{"formula": "Li9Sb2As", "sg": "Immm", "xc": "MACE-MPA-0 (machine-learned potential)", "ΔEf [eV atom⁻¹]": -0.6}
{"formula": "Mg3ZnV2O8", "sg": "R-3m", "xc": "GGA-PBEsol", "ΔEf [eV atom⁻¹]": -2.4}
{"formula": "MoB (molybdenum monoboride)", "sg": "Pnma", "measured": "MoB (phase not stated): formation enthalpy -0.455 eV/atom (298 K)", "xc": "SCAN+rVV10", "ΔEf [eV atom⁻¹]": -0.4}
{"formula": "V2W2BC3", "sg": "Cm", "xc": "GGA-PBEsol", "ΔEf [eV atom⁻¹]": 0.0}
{"formula": "MgSn3O4", "sg": "C2/m", "xc": "MACE-MPA-0+D3(BJ) (machine-learned potential)", "ΔEf [eV atom⁻¹]": -1.7}
{"formula": "Pd6SnTe2", "sg": "P-62m", "xc": "SOGGA", "remark": "doubtful: it includes the strain energy of another functional's geometry", "ΔEf [eV atom⁻¹]": -0.4}
{"formula": "CoCrP2", "sg": "P21/m", "xc": "MS-PBEl", "remark": "doubtful: it includes the strain energy of another functional's geometry", "ΔEf [eV atom⁻¹]": -0.5}
{"formula": "ordered Mg0.75Zn0.25Se0.125S0.625Te0.25", "sg": "Fmm2", "xc": "GGA-PBEsol", "ΔEf [eV atom⁻¹]": -1.1}
{"formula": "BaLaPd2Ga2", "sg": "P-3m1", "xc": "MACE-MPA-0 (machine-learned potential)", "ΔEf [eV atom⁻¹]": -0.7}
{"formula": "Ba5Bi2O2", "sg": "C2/m", "xc": "SevenNet-l3i5 (machine-learned potential)", "ΔEf [eV atom⁻¹]": -1.7}
{"formula": "Zr4NbC5", "sg": "R-3m", "xc": "HSE", "remark": "doubtful: it includes the strain energy of another functional's geometry", "ΔEf [eV atom⁻¹]": -1.0}
{"formula": "Ti2CrCN2", "sg": "Immm", "xc": "r²SCAN", "ΔEf [eV atom⁻¹]": -1.3}